DFT results

| Formula | Symmetry | System | Theory | Remark | Result |
|---|---|---|---|---|---|
| β-Ga2O3 | C2/m | Al on Ga's site, charge 0, at a 6-fold site of Ga, Cs symmetry | HSE06 at r2SCAN's lattice | - | average distance between the defect Al atom and 4 neighboring O atoms 1.902 angstrom |
| rearranged a-Si3N4 with F and NH, loaded with 1.7 adsorbed HF per nm² | - | 1.16 nm² cell | RPBE//r2SCAN+rVV10 | a rebuilt layer, which a real surface needn't reach; one patch of a glass that a learned potential made | vacuum potential energy step change from the unmodified surface, relative to the deep-slab potential -0.35 eV |
| zinc-blende GaP | F-43m | Nb on Ga's site, charge +1, spin 1/2, about D2d symmetry, nucleus: P with 4 Ga at 2.35 to 2.36 Å, 5.96 Å from the atom with the most spin, mean of 8 alike | DD-PBE0 on HSE06 geometries | - | integrated spin magnetization in the atom's Voronoi volume 0.003 electrons |
| clean AlAs(001)-c(4×4)β | - | reaction H2S(g) → SH* + H* (dissociative adsorption) at the two atoms of one dimer (bare As and bare As), the dimer is the middle one of its block, 1.28 nm² cell | HSE06-D3(BJ)//r2SCAN+rVV10 | r2SCAN+rVV10 missed its lab check on barriers | forward barrier from the adsorbed state 1.41 eV; ΔE‡ relative to separated reactants 1.13 eV; energy barrier in the reverse direction 0.34 eV; overall activation energy (maximum energy increase from any state to any later state) 1.41 eV |